DFT results

According to HSE06@PBE, GeSi13 (Cm, #8) has a calculated minimum direct band gap of 1.556 eV.
At the GW (G0W0 from PBE) level, Zn4Se3Te (P3m1, #156) shows a calculated minimum direct band gap of 1.414 eV.
According to r²SCAN0, Al3PAsSb (P3m1) (on the lattice of Ga3PAsSb) has a calculated minimum direct band gap of 2.409 eV.
At the GGA-PBEsol level, InY3N4 (Pmmm, #47) shows a calculated minimum direct band gap of 0.722 eV.